{"compound": "MgZnO2", "space_group": "#156", "method": "r2SCAN", "shear modulus (Hill average) [GPa]": 46.14, "Young's modulus (Hill average) [GPa]": 124.4, "energy relative to the Pmc21 structure [meV/atom]": 1.83}
{"compound": "NaCuSnN2", "space_group": "#115", "method": "PET-MAD-S 1.6 (machine-learned potential)", "shear modulus (Hill average) [GPa]": 24.65, "Young's modulus (Hill average) [GPa]": 66.23, "elastic constant C11 [GPa]": 134.6, "elastic constant C12 [GPa]": 83.33, "elastic constant C13 [GPa]": 34.67, "elastic constant C33 [GPa]": 91.79}
{"compound": "austenite (elemental iron)", "method": "MACE-MPA-0 (machine-learned potential)", "remark": "not the ground state", "shear modulus (Hill average) [GPa]": 75.58, "Young's modulus (Hill average) [GPa]": 162.2, "elastic constant C11 [GPa]": 113.7, "elastic constant C12 [GPa]": 38.21, "elastic constant C44 [GPa]": 120.0, "Poisson's ratio (Hill average)": 0.073, "experiment": "Young's modulus 120 GPa (austenite (fcc), 1185 K, dynamic technique), C11 154 GPa (γ (fcc), single crystal, 1428 K, adiabatic, approximate), C12 122 GPa (γ (fcc), single crystal, 1428 K, adiabatic, approximate), C44 77 GPa (γ (fcc), single crystal, 1428 K, adiabatic, approximate); Fe (Im-3m): Poisson's ratio 0.3 (polycrystalline average); Fe (bcc, Im-3m): shear modulus 81.6 GPa"}
{"compound": "VNiSi", "space_group": "#189", "method": "PET-OMat-S (machine-learned potential)", "remark": "not the ground state", "shear modulus (Hill average) [GPa]": 97.52, "Young's modulus (Hill average) [GPa]": 249.2, "elastic constant C11 [GPa]": 319.6, "elastic constant C12 [GPa]": 124.2, "elastic constant C13 [GPa]": 145.3, "elastic constant C33 [GPa]": 227.3}
{"compound": "full-Heusler TaFe2Al", "space_group": "Fm-3m", "method": "PBE", "shear modulus (Hill average) [GPa]": 139.8, "Young's modulus (Hill average) [GPa]": 346.4, "elastic constant C11 [GPa]": 404.1, "elastic constant C12 [GPa]": 130.3, "elastic constant C44 [GPa]": 141.7}
{"compound": "Si8C7Ge", "space_group": "#6", "method": "PET-OMAD-S (machine-learned potential)", "shear modulus (Hill average) [GPa]": 140.9, "Young's modulus (Hill average) [GPa]": 336.8}
{"compound": "Rb2Y2S3O", "space_group": "#6", "method": "MACE-MPA-0 (machine-learned potential)", "shear modulus (Hill average) [GPa]": 23.80, "Young's modulus (Hill average) [GPa]": 59.29, "Poisson's ratio (Hill average)": 0.245, "longitudinal speed of sound in a polycrystal [km/s]": 4.351, "transverse speed of sound in a polycrystal [km/s]": 2.527, "elastic Debye temperature [K]": 283.0}
{"compound": "SnGe", "space_group": "F-43m", "method": "GFN1-xTB (tight binding)", "shear modulus (Hill average) [GPa]": 22.62, "Young's modulus (Hill average) [GPa]": 60.80, "elastic constant C11 [GPa]": 86.44, "elastic constant C12 [GPa]": 54.33, "elastic constant C44 [GPa]": 28.46}
{"compound": "Mg10Al3Sn", "space_group": "Cm", "method": "PET-MAD-S 1.6 (machine-learned potential)", "shear modulus (Hill average) [GPa]": 24.43, "Young's modulus (Hill average) [GPa]": 62.33, "Poisson's ratio (Hill average)": 0.276, "longitudinal speed of sound in a polycrystal [km/s]": 5.698, "transverse speed of sound in a polycrystal [km/s]": 3.170, "elastic Debye temperature [K]": 377.4}
{"compound": "face-centered cubic titanium", "method": "spline MEAM (force field)", "shear modulus (Hill average) [GPa]": 40.16, "Young's modulus (Hill average) [GPa]": 106.1, "energy relative to the hcp structure [meV/atom]": 38.72, "Poisson's ratio (Hill average)": 0.321, "longitudinal speed of sound in a polycrystal [km/s]": 5.842, "transverse speed of sound in a polycrystal [km/s]": 3.001, "experiment": "Ti (P63/mmc): shear modulus 43.8 GPa (293 K), Young's modulus 110 GPa (approximate), longitudinal speed of sound 6.33 km/s (polycrystal, 293 K), transverse speed of sound 3.12 km/s (commercially pure); Ti (hcp, P63/mmc): Poisson's ratio 0.34"}
{"compound": "Sn2GeSiO8", "space_group": "#65", "method": "MACE-MPA-0+D3(BJ) (machine-learned potential)", "shear modulus (Hill average) [GPa]": 119.7, "Young's modulus (Hill average) [GPa]": 303.6, "Poisson's ratio (Hill average)": 0.268, "longitudinal speed of sound in a polycrystal [km/s]": 7.831, "transverse speed of sound in a polycrystal [km/s]": 4.410, "elastic Debye temperature [K]": 667.5}
{"compound": "HfAl", "space_group": "#123", "method": "PET-MAD-S 1.6 (machine-learned potential)", "shear modulus (Hill average) [GPa]": 62.15, "Young's modulus (Hill average) [GPa]": 157.7, "elastic constant C11 [GPa]": 190.5, "elastic constant C12 [GPa]": 64.77, "elastic constant C13 [GPa]": 86.28, "elastic constant C33 [GPa]": 165.7}
{"compound": "Mn6InGaN2", "space_group": "#123", "method": "MACE-MPA-0 (machine-learned potential)", "shear modulus (Hill average) [GPa]": 73.54, "Young's modulus (Hill average) [GPa]": 185.0, "elastic constant C11 [GPa]": 211.6, "elastic constant C12 [GPa]": 79.88, "elastic constant C13 [GPa]": 83.98, "elastic constant C33 [GPa]": 226.6}
{"compound": "Au2CuSn", "space_group": "P21/m", "method": "PET-MAD-S 1.6 (machine-learned potential)", "shear modulus (Hill average) [GPa]": 15.47, "Young's modulus (Hill average) [GPa]": 43.97}
{"compound": "MgZnHf2O6", "space_group": "#146", "method": "MACE-MPA-0 (machine-learned potential)", "shear modulus (Hill average) [GPa]": 53.80, "Young's modulus (Hill average) [GPa]": 144.0, "elastic constant C11 [GPa]": 272.5, "elastic constant C12 [GPa]": 132.5, "elastic constant C13 [GPa]": 84.17, "elastic constant C33 [GPa]": 214.7}
{"compound": "InAl2AsSb2", "space_group": "#156", "system": "with the lattice vectors of GaAl2AsSb2", "method": "PET-OMAD-S (machine-learned potential)", "shear modulus (Hill average) [GPa]": 23.26, "Young's modulus (Hill average) [GPa]": 62.56, "elastic constant C11 [GPa]": 99.68, "elastic constant C12 [GPa]": 51.68, "elastic constant C13 [GPa]": 45.85, "elastic constant C33 [GPa]": 120.0}